Simulation summary

orthorhombic vanadium oxytrifluoride (VOF₃) (space group Cmc2₁, No. 36) was studied in r2SCAN+rVV10, where its Ps equals 77.2 μC/cm2, its upper limit of the energy barrier to polarisation reversal equals 57.5 meV per atom, its upper bound on the polar well depth equals 57.5 meV per atom, its upper bound on the ideal switching field equals 16.3 MV/cm and its nonpolar reference energy per atom above the polar state equals 57.5 meV per atom.